DFT results

Nb₂Pt₃S₈ in P3̄m1 by r2SCAN+D3(BJ) => density 5.316 g/cm³, mean distance to the nearest neighbour 2.286 Å, lattice constant a 7.224 Å, lattice constant c 7.102 Å, mean distance from the Pt site to its 4 nearest neighbours 2.371 Å
Hf₂Rh₃RuZr₂ in P1 by DFT-r2SCAN => density 11.12 g/cm³, mean distance to the nearest neighbour 2.687 Å, lattice constant a 5.491 Å, lattice constant b 5.492 Å, lattice constant c 9.974 Å
Al₂CoSr in P2₁/m by DFT-r2SCAN => density 4.007 g/cm³, mean distance to the nearest neighbour 2.602 Å, lattice constant a 4.099 Å, lattice constant b 7.120 Å, lattice constant c 6.051 Å, β of the conventional cell 109.7 °
Au₃Sc₅ in P4/mmm by DFT-PBEsol => density 8.320 g/cm³, mean distance to the nearest neighbour 2.895 Å, lattice constant a 3.317 Å, lattice constant c 14.79 Å, mean distance from the Sc site to its first shell of neighbours 3.182 Å
Hf₂S₅SeTi in Cm by HSE06+D3 => density 5.370 g/cm³, mean distance to the nearest neighbour 2.484 Å, lattice constant a 13.54 Å, lattice constant b 3.568 Å, lattice constant c 8.628 Å, β of the conventional cell 107.2 °
InS in P4₁2₁2 by DFT-HSE06 => density 3.618 g/cm³, mean distance to the nearest neighbour 2.502 Å, lattice constant a 6.874 Å, lattice constant c 11.41 Å, mean distance from the S site to its 3 nearest neighbours 2.517 Å [lab value: InS (Pnnm): density = 5.18 g/cm³]
GeSc₂Se in Pmmm by DFT-r2SCAN => density 4.840 g/cm³, mean distance to the nearest neighbour 2.737 Å
As₂GeMg₂P₂Si in P1, P1-ordered, unlike-pair fraction 58% by DFT-HSE06 => density 3.317 g/cm³, mean distance to the nearest neighbour 2.360 Å, lattice constant a 6.705 Å, lattice constant b 6.751 Å, lattice constant c 8.245 Å
LaGdNi4Ga2 in P-6m2 by DFT-PBEsol => density 8.232 g/cm³, mean distance to the nearest neighbour 2.513 Å, lattice constant a 4.131 Å, lattice constant c 9.151 Å, mean distance from the Gd site to its 14 nearest neighbours 3.037 Å
Cu₆Ni in R3̄m by DFT-r2SCAN => density 9.204 g/cm³, mean distance to the nearest neighbour 2.438 Å, lattice constant a 4.003 Å, lattice constant c 17.16 Å, mean distance from the Cu site to its first shell of neighbours 2.579 Å
CoNi₂Pt₃V₃ in Imm2 by DFT-r2SCAN => density 12.49 g/cm³, mean distance to the nearest neighbour 2.489 Å, lattice constant a 2.642 Å, lattice constant b 4.358 Å, lattice constant c 21.13 Å, mean distance from the V site to its 11 nearest neighbours 2.605 Å
ordered MgS₀.₆Se₀.₄ in Immm by DFT-PBEsol => density 3.369 g/cm³, mean distance to the nearest neighbour 2.609 Å, lattice constant a 3.735 Å, lattice constant b 5.297 Å, lattice constant c 18.72 Å, mean distance from the Mg site to its 6 nearest neighbours 2.646 Å
zinc-blende InSb in F4̄3m, (110) in-plane biaxial strain of -0.8% by DFT-r2SCAN => density 5.631 g/cm³, mean distance to the nearest neighbour 2.825 Å, shortest distance from Sb to its first shell of neighbours 2.825 Å, longest distance from Sb to its first shell of neighbours 2.834 Å, strain normal to the (110) plane 0.519 % [lab value: unstrained InSb (zincblende, F-43m): density = 5780 kg/m³ (298 K)]
Bi₆S₂Se₄Te₃ in P1̄ by HSE06+D3 => density 7.339 g/cm³, mean distance to the nearest neighbour 2.857 Å, lattice constant a 7.262 Å, lattice constant b 7.259 Å, lattice constant c 10.29 Å
AsFSe in P2₁ by rVV10 => density 4.567 g/cm³, mean distance to the nearest neighbour 2.053 Å, lattice constant a 4.242 Å, lattice constant b 5.667 Å, lattice constant c 5.578 Å, β of the conventional cell 110.3 °
Al₁₀AsN₈P in C222 by DFT-r2SCAN => density 3.342 g/cm³, mean distance to the nearest neighbour 1.960 Å, lattice constant a 4.602 Å, lattice constant b 22.89 Å, lattice constant c 4.602 Å, mean distance from the Al site to its first shell of neighbours 1.923 Å
N₂Ti₃ in R3̄c by DFT-r2SCAN => density 5.097 g/cm³, mean distance to the nearest neighbour 2.069 Å, lattice constant a 5.181 Å, lattice constant c 14.43 Å, mean distance from the Ti site to its 4 nearest neighbours 2.097 Å
WPt5 in P4/mmm by DFT-r2SCAN => density 20.88 g/cm³, mean distance to the nearest neighbour 2.752 Å, lattice constant a 2.765 Å, lattice constant c 12.06 Å, mean distance from the W site to its 12 nearest neighbours 2.748 Å
Ca2MnMoO6 in I4/m by DFT-PBEsol (remark: doubtful) => density 4.979 g/cm³, mean distance to the nearest neighbour 2.010 Å, lattice constant a 5.328 Å, lattice constant c 7.686 Å, mean distance from the Ca site to its 12 nearest neighbours 2.694 Å
Co₅MgV₄ in P4/mmm by DFT-PBEsol => density 7.203 g/cm³, mean distance to the nearest neighbour 2.445 Å, lattice constant a 2.863 Å, lattice constant c 14.71 Å, mean distance from the V site to its 8 nearest neighbours 2.451 Å
MnSe₄Si in C2/m by r2SCAN+rVV10 => density 5.150 g/cm³, mean distance to the nearest neighbour 2.457 Å, lattice constant a 13.49 Å, lattice constant b 3.490 Å, lattice constant c 6.115 Å, β of the conventional cell 116.7 °
Co2PtAl4 in Imm2 by DFT-PBEsol => density 7.574 g/cm³, mean distance to the nearest neighbour 2.466 Å, lattice constant a 2.789 Å, lattice constant b 3.543 Å, lattice constant c 18.68 Å, mean distance from the Al site to its 12 nearest neighbours 2.668 Å
C₃Ta₂VW in R3m by DFT-r2SCAN => density 13.13 g/cm³, mean distance to the nearest neighbour 2.137 Å, lattice constant a 3.063 Å, lattice constant c 29.55 Å, mean distance from the W site to its 3 nearest neighbours 2.097 Å
Cd₂S₃Sn₄Te₃ in P2/m by DFT-r2SCAN => density 5.875 g/cm³, mean distance to the nearest neighbour 2.811 Å, lattice constant a 7.403 Å, lattice constant b 4.273 Å, lattice constant c 10.53 Å, β of the conventional cell 90.29 °
HgTe in P6₃/mmc by DFT-PBEsol => density 8.106 g/cm³ [lab value: HgTe (coloradoite, F-43m): density = 8.09 g/cm³ (given as specific gravity of mineral)]
MgPt₄Ta₂Zn in R3̄m by DFT-r2SCAN => density 15.99 g/cm³, mean distance to the nearest neighbour 2.683 Å, lattice constant a 4.502 Å, lattice constant c 21.86 Å, mean distance from the Ta site to its 8 nearest neighbours 2.751 Å
Cd2Be3Te5 in I-4m2 by DFT-r2SCAN => density 5.412 g/cm³, mean distance to the nearest neighbour 2.552 Å, lattice constant a 4.202 Å, lattice constant c 30.93 Å, mean distance from the Be site to its 4 nearest neighbours 2.494 Å
Nb4ZrC3 in P63/mmc by DFT-r2SCAN => density 7.485 g/cm³, mean distance to the nearest neighbour 2.322 Å, lattice constant a 3.151 Å, lattice constant c 25.74 Å, mean distance from the Zr site to its 12 nearest neighbours 3.168 Å
AlCaInNi₂ in I4̄m2 by DFT-r2SCAN => density 5.475 g/cm³, mean distance to the nearest neighbour 2.567 Å, lattice constant a 4.186 Å, lattice constant c 10.36 Å, mean distance from the In site to its 4 nearest neighbours 2.544 Å
AsRuSe in P2₁/c by DFT-HSE06 => density 8.191 g/cm³, mean distance to the nearest neighbour 2.430 Å, lattice constant a 6.042 Å, lattice constant b 6.052 Å, lattice constant c 6.117 Å, β of the conventional cell 112.4 ° [lab value: density = 8.11 g/cm³ (arsenopyrite type, 298 K, X-ray density)]
AlGa₂N₃ in Cm, Cm-ordered, unlike-pair fraction 39% by DFT-r2SCAN => density 5.206 g/cm³, mean distance to the nearest neighbour 1.916 Å, lattice constant a 11.62 Å, lattice constant b 3.160 Å, lattice constant c 7.501 Å, β of the conventional cell 105.1 °
KNbO₃ in Pm3̄m, uniaxial strain ε = -1% along [001] by DFT-HSE06 => density 4.772 g/cm³, mean distance to the nearest neighbour 2.146 Å, shortest distance from O to its first shell of neighbours 1.970 Å, longest distance from O to its first shell of neighbours 1.993 Å, mean transverse strain 0.169 % [lab value: unstrained KNbO3 (cubic perovskite, Pm-3m): density = 4.634 g/cm³ (calculated from crystal structure)]